When NbMoIr6 [P-6m2] (+2.4% uniaxial strain along [1-100]) is calculated with GGA-PBEsol, the E_strained − E_unstrained is 13.35 meV/atom and the σ_uniaxial (tensile > 0) is 12.18 GPa.
When orthorhombic TiMg2O4 [Imma, No. 74] ((010) biaxial strain, ε = -2.4%) is calculated with PET-OMAD-S (machine-learned potential), the E_strained − E_unstrained is 10.98 meV/atom and the mean biaxial stress (tension positive) is -6.817 GPa.
We ran r2SCAN meta-GGA on cubic Ba2NaO6At [Fm-3m, No. 225] (-3.6% uniaxial deformation along [001], cell otherwise fixed) and found that its E_strained − E_unstrained is 11.61 meV/atom and its σ_uniaxial (tensile > 0) is -6.830 GPa.
When orthorhombic Hg3CdSTe3 [Amm2, No. 38] ((001) biaxial strain, ε = +2%) is calculated with GGA-PBEsol, the E_strained − E_unstrained is 2.731 meV/atom and the mean biaxial stress (tension positive) is 0.691 GPa.
We ran MEAM (force field) on orthorhombic Co2Cr [Cmcm, No. 63] (+2% (001) biaxial strain, out-of-plane dimension fixed) and found that its E_strained − E_unstrained is 11.54 meV/atom and its mean biaxial stress (tension positive) is 7.955 GPa.
We ran PET-OMAD-S (machine-learned potential) on Cd5S4Se [R3m] (+1% biaxial strain in the (0001) plane, other dimensions held) and found that its E_strained − E_unstrained is 2.061 meV/atom and its mean biaxial stress (tension positive) is 1.275 GPa.
When trigonal MoWSSe2Te [P3m1, No. 156] ((0001) biaxial strain, ε = -1%) is calculated with rev-vdW-DF2, the E_strained − E_unstrained is 3.040 meV/atom and the mean biaxial stress (tension positive) is -2.244 GPa.
We ran MACE-MPA-0 (machine-learned potential) on monoclinic SnY4Te4 [C2/m, No. 12] (+1.5% (100) biaxial strain, out-of-plane dimension fixed) and found that its E_strained − E_unstrained is 3.661 meV/atom and its mean biaxial stress (tension positive) is 1.143 GPa.
When trigonal SiC [P3m1, No. 156] (+2% uniaxial deformation along [1-100], cell otherwise fixed) is calculated with PET-OMAD-S (machine-learned potential), the E_strained − E_unstrained is 6.074 meV/atom and the σ_uniaxial (tensile > 0) is 9.235 GPa.
When orthorhombic In2Te [Fmm2, No. 42] ([100]–[010] shear strain: +1.8%) is calculated with PET-MAD-S 1.6 (machine-learned potential), the E_strained − E_unstrained is 0.712 meV/atom and the stress in shear is 0.401 GPa.
When hexagonal Ga3FeSc3Ge2 [P-62m, No. 189] (+2% (10-10) biaxial strain, out-of-plane dimension fixed) is calculated with SevenNet-l3i5 (machine-learned potential), the E_strained − E_unstrained is 9.174 meV/atom and the mean biaxial stress (tension positive) is 4.079 GPa.
We ran r2SCAN meta-GGA on trigonal Ni2CoNb3Si3 [P3m1, No. 156] ((0001) biaxial strain, ε = -0.5%) and found that its E_strained − E_unstrained is 0.786 meV/atom and its mean biaxial stress (tension positive) is -1.427 GPa.
When monoclinic Al6In2AsPSb6 [Cm, No. 8] ((001) biaxial strain, ε = -4.5%) is calculated with r2SCAN meta-GGA, the E_strained − E_unstrained is 47.95 meV/atom and the mean biaxial stress (tension positive) is -6.262 GPa.
When trigonal SiGe3 [P3m1, No. 156] ((0001) biaxial strain, ε = -1.5%) is calculated with DFT-LDA, the E_strained − E_unstrained is 6.200 meV/atom and the mean biaxial stress (tension positive) is -3.212 GPa.
When orthorhombic Bi2TeO6 [Cmce, No. 64] (-1% uniaxial strain parallel to [010]) is calculated with r2SCAN meta-GGA, the E_strained − E_unstrained is 0.578 meV/atom and the σ_uniaxial (tensile > 0) is -1.167 GPa.
We ran SCAN on L21 AlFe2V (+1% (001) biaxial strain, out-of-plane dimension fixed) and found that its E_strained − E_unstrained is 4.330 meV/atom and its mean biaxial stress (tension positive) is 6.254 GPa.
When rhombohedral TcCsF6 [R-3m, No. 166] ((0001) biaxial strain, ε = +1.5%) is calculated with r2SCAN meta-GGA, the E_strained − E_unstrained is 0.254 meV/atom and the mean biaxial stress (tension positive) is 0.360 GPa.
When orthorhombic Ta2O5 [Cmmm, No. 65] ([001]–[100] shear strain: +5.4%) is calculated with GGA-PBEsol, the E_strained − E_unstrained is 7.896 meV/atom and the stress in shear is 3.412 GPa.
We ran MACE-MPA-0 (machine-learned potential) on orthorhombic Cr2Ti2CN3 [Cmm2, No. 35] (+0.5% uniaxial strain parallel to [001]) and found that its E_strained − E_unstrained is 0.202 meV/atom and its σ_uniaxial (tensile > 0) is 1.441 GPa.
We ran LAK on a freestanding sheet of ZrSiTe (uniaxial strain of +3% parallel to the shortest primitive vector) (remark: doubtful) and found that its E_strained − E_unstrained is 11.03 meV/atom.
When Mg2AgF5 [Cmcm] (-1% biaxial strain in the (001) plane) is calculated with r2SCAN+D4, the E_strained − E_unstrained is 1.063 meV/atom and the mean biaxial stress (tension positive) is -1.401 GPa.
When orthorhombic InTi2Hf2 [Pmmm, No. 47] ((001) biaxial strain, ε = -1%) is calculated with PET-OMAD-S (machine-learned potential), the E_strained − E_unstrained is 1.715 meV/atom and the mean biaxial stress (tension positive) is -1.373 GPa.
We ran SevenNet-l3i5 (machine-learned potential) on orthorhombic Th4N2Bi2SO [C222, No. 21] (+1.5% (100) biaxial strain, out-of-plane dimension fixed) and found that its E_strained − E_unstrained is 7.062 meV/atom and its mean biaxial stress (tension positive) is 3.153 GPa.
We ran r2SCAN meta-GGA on tetragonal NbTl2O3F [I4mm, No. 107] (-0.5% uniaxial strain parallel to [100]) and found that its E_strained − E_unstrained is 0.232 meV/atom and its σ_uniaxial (tensile > 0) is -0.757 GPa.
We ran MACE-MPA-0 (machine-learned potential) on orthorhombic HgAg2SiS4 [Pmn21, No. 31] ((001) biaxial strain, ε = -3%) and found that its E_strained − E_unstrained is 10.10 meV/atom and its mean biaxial stress (tension positive) is -2.297 GPa.
When tetragonal FeYB [P4/nmm, No. 129] ((001) biaxial strain, ε = +2%) is calculated with MACE-MPA-0 (machine-learned potential), the E_strained − E_unstrained is 5.518 meV/atom and the mean biaxial stress (tension positive) is 2.801 GPa.
When trigonal GaAs5Se6Te3 [P3m1, No. 156] ((0001) biaxial strain, ε = -1.5%) is calculated with rev-vdW-DF2, the E_strained − E_unstrained is 3.484 meV/atom and the mean biaxial stress (tension positive) is -1.528 GPa.
We ran PBEsol+D3(BJ) on stannite CdCu2GeSe4 ((100) biaxial strain, ε = -3%) and found that its E_strained − E_unstrained is 6.759 meV/atom and its mean biaxial stress (tension positive) is -1.657 GPa.
We ran SOGGA on monoclinic Ga4InCu2 [C2/m, No. 12] (+3% (100) biaxial strain, out-of-plane dimension fixed) (remark: doubtful) and found that its E_strained − E_unstrained is 13.96 meV/atom.
When Sr2Ti2Sb2OF2 [I4/mmm] (+2% biaxial strain in the (001) plane, other dimensions held) is calculated with SevenNet-0 (machine-learned potential), the E_strained − E_unstrained is 11.09 meV/atom and the mean biaxial stress (tension positive) is 4.286 GPa.
We ran bond-order (force field) on wurtzite GaAs ([0001]–[1-100] shear strain: +5.4%) and found that its E_strained − E_unstrained is 7.742 meV/atom and its stress in shear is 2.014 GPa.
We ran r2SCAN meta-GGA on tetragonal GaIn4Au3Ba2 [P-4m2, No. 115] ((100) biaxial strain, ε = -1%) (remark: doubtful) and found that its E_strained − E_unstrained is 1.746 meV/atom.